Computed values

Al8P7As (space group Pmm2, #25), under uniaxial strain of +1% in the [010] direction by PBE -> mean atomic volume 21.3 Å³ per atom
rutile TiO2 (space group P42/mnm), at 12 GPa by GFN1-xTB (tight binding) -> computed direct band gap 1.462 eV [expt.: TiO2 (rutile, P42/mnm) at ambient pressure: smallest direct gap 3.2 eV]
ZrTa8AlC6 (space group P-6m2) by MACE-MPA-0 (machine-learned potential) -> Voigt–Reuss–Hill shear modulus 91.36 GPa, polycrystalline Young's modulus (Hill) 244.8 GPa, single-crystal elastic constant C11 440.7 GPa, single-crystal elastic constant C12 198.7 GPa, single-crystal elastic constant C13 158.1 GPa, single-crystal elastic constant C33 390.6 GPa
Fe3CoPtNi (space group P4mm, #99), -1% isotropic strain within the (001) plane by PBEsol -> mean atomic volume 11.7 Å³ per atom